formula & method & remark & phonon-limited electrical resistivity along a at 673 K [μΩ cm] & ρc(673 K), phonon-limited [μΩ cm] & average electrical resistivity over crystal directions at 673 K, phonon scattering only [μΩ cm] \\
\hline
alpha-Al₃Y & r2SCAN + Boltzmann transport & this method missed its lab check & 56.4 & 23.3 & 38.3 \\